Computed values

CdCl2, ultrathin sheet, 2L, θ = 180°, Cl atop Cl; DFT-LDA; computed band gap 3.74 eV
cubic AlLaO3 (Pm-3m); PBEsol+D3(BJ); computed band gap 3.46 eV [experiment: AlLaO3 (phase not stated): band gap = 5.8 eV]
bcc Fe (Im-3m); WC; computed band gap 0.00 eV [experiment: band gap = 0 eV (a metal, no gap)]
cubic BaSnO3 (Pm-3m); DFT (r2SCAN); computed band gap 1.58 eV [experiment: band gap = 3.1 eV (perovskite)]
B3 AlP; GW (G0W0 from LDA); computed band gap 2.38 eV [experiment: band gap = 2.41 eV (zincblende, 298 K, indirect)]
Hf2N2IBr, sheet, two layers, turned 180°, I over Hf; HSE06@PBE; computed band gap 1.53 eV
ZnCdO2 (P-4m2); DFT (r2SCAN); computed band gap 0.32 eV
MoTaSe4 (P-6m2); r2SCAN+rVV10; computed band gap 0.00 eV
CaCdAsH (P4/mmm), superlattice, 1/1 stacking; SCAN (remark: doubtful: the gap is so narrow that the bands may be crossed or inverted); computed band gap 0.12 eV
CoNiSi2Ge2 (R-3m), superlattice, 2/2 stacking; DFT (PBE); computed band gap 0.00 eV
WRu2Co (P-6m2); DFT (PBE); computed band gap 0.00 eV
NaBiTe2 (P3m1); DFT (PBEsol); computed band gap 1.00 eV